{"compound": "single Cs atom on free-standing monolayer 1H-TaS2 with a single Ta vacancy", "method": "rev-vdW-DF2", "remark": "not checked against measurements", "through-sheet diffusion barrier from where the atom lands [eV]": 4.74}
{"compound": "1T-HfSe2 monolayer, free-standing, with one top-side Se point vacancy and one Ni atom", "method": "r2SCAN+rVV10", "remark": "not checked against measurements", "crossing barrier from the upper face to the lower face, with the landed adatom as initial state [eV]": 1.28, "energy barrier for penetration through the sheet from below, measured from the landing site [eV]": 1.24}